Simulation summary

Calculations on Sr-doped polar orthorhombic Hf<sub>0.5</sub>Zr<sub>0.5</sub>O<sub>2</sub> (Pca2₁) with Sr on 3.12% of cation sites and charge-compensating vacancies on 1.56% of O sites (clamped to the polar phase's (111) plane at -3% biaxial strain, in its own lowest orientation, one quasi-random Zr16Hf15SrO63 cell) with DFT-r2SCAN (remark: not checked against measurements) yield an energy relative to the polar Pca21 film of -0.2 meV per formula unit. Calculations on Y-doped polar orthorhombic Hf<sub>0.5</sub>Zr<sub>0.5</sub>O<sub>2</sub> (Pca2₁) with Y on 12.5% of cation sites and charge-compensating vacancies on 3.12% of O sites (clamped to the polar phase's (001) plane at -2% biaxial strain, in its own lowest orientation, one quasi-random Hf14Zr14Y4O62 cell) with r²SCAN+rVV10 (remark: not checked against measurements) yield an energy relative to the polar Pca21 film of -25.0 meV per formula unit.